r²SCAN gives ThS3 in P21/m a non-SOC r2SCAN band gap of 2.23 eV.